According to r²SCAN, a disordered solid solution of MgTi0.875Ge0.125O3 in No. 148 has a ΔH_mix of 5.9 meV atom⁻¹, a mixing enthalpy interaction parameter of 0.270 eV per shared site, a mass per unit volume of 4.03 g/cm^3 and a deviation from Vegard's law, (V − V_Vegard)/V_Vegard of 0.0 %.
At the r²SCAN level, the (0001) surface of Sc3S2 in No. 166 (terminated by Sc over S, Sc and S) shows a change in distance of the outermost Sc atoms from the slab midplane on relaxation of -0.08 Å.
According to HSE, Li on the Ca site in Sn2Al2Ca2O9 in No. 60 (remark: further charges may be stable) has an acceptor level (0/-) above Ev of 1.08 eV and an acceptor level (0/-) below Ec of 3.75 eV.
At the r²SCAN level, the (110) surface of SnMn2S4 in No. 65 (terminated by a half-occupied layer of Mn over 2 S) shows a change in distance of the outermost Mn atoms from the slab midplane on relaxation of -0.60 Å.
At the r2SCAN with HSE06 band edges level, S on the F site in IrF3 in No. 167 (at the chemical potential limit most favorable to the defect) shows a formation energy for EF in the middle of the band gap of 1.11 eV.
According to r²SCAN, the (001) surface of Na2PdF4 in P21/c (ending in F over Na, from the bulk band edges) has an ionization potential (IP) of 5.24 eV.
At the HSE level, the (010) surface of Pb3ZrTi2O9 in Pmm2 (ending in PbO over TiO2, PbO and TiO2, from the bulk band edges) shows an electron affinity χ of 1.83 eV.
According to r2SCAN+rVV10 with HSE06 band edges, Cd on Zn's site in MgCd2ZnSe4 in I-4 (in the growth that favours it most) has a formation energy in the +2 charge state with the Fermi level at the valence band maximum of 0.94 eV and a formation energy in the 0 charge state with the Fermi level at the valence band maximum of 0.04 eV.
At the HSE level, Zr_{i} migration in wurtzite GaN (net charge +4) (remark: In r2SCAN a form with the displaced host atom further from the guest, or the host further rearranged, lies up to 0.2 eV below the lowest compact form) shows a migration energy for two-dimensional diffusion in the (0 0 1) plane of 1.50 eV.
According to r2SCAN with HSE06 band edges, a missing Ba atom in BaHfP2O8 in No. 12 has a number of singly occupied orbitals in the -1 charge state of 1 and a number of singly occupied orbitals in the -2 charge state of 0.00.
At the HSE level, a pair made of S on the O site and Ge on the Si site in α-quartz SiO2 in No. 154 (remark: Ge_Si–S_O(+3) may not be converged; the host may rearrange around Ge_Si–S_O(+3)) shows a transition level (3+/+) above Ev of 0.47 eV and a transition level (3+/+) below Ec of 7.32 eV.
According to r2SCAN with HSE06 band edges, a missing S atom in SnKPS4 in No. 14 (at (0.13, 0.08, 0.93) on a 4e lattice site) (remark: further charges may be stable) has an emission FWHM at 300 K for electron capture in charge state +2 of 0.57 eV.
At the HSE level, the (110) surface of SiSe2 in P21/c (ending in Se over Se and SiSe2, from the bulk band edges) shows an ionization potential (IP) of 6.76 eV.
At the r2SCAN with HSE06 band edges level, Zr on Sc's site in BiScO3 in C2/c (site 4e at 0 0.25 0.25) shows a ZPL position for hole capture by a center of charge 0 of 3.24 eV, a relaxation energy E_rel (hole capture, initial charge 0) of 1.50 eV, an avg. phonon energy (h⁺ capture at q = 0) of 31 meV, a classical barrier ΔEb for non-radiative hole capture in the 0 charge state of 0.51 eV, a luminescence band maximum for radiative capture of a hole by the defect with charge 0 of 1.74 eV and a full width at half maximum of the emission band at 300 K for hole capture at charge 0 of 0.69 eV.
At the r²SCAN level, the (01-12) surface of SrZrB2O6 in No. 148 (terminated by O over B, O, O and SrZr, from the bulk band edges) shows an ionization potential (IP) of 7.66 eV.
According to r2SCAN with HSE06 band edges, C on O's site in delafossite CuAlO2 in R-3m has a full width at half maximum of the emission band at 300 K for hole capture at charge -1 of 0.49 eV.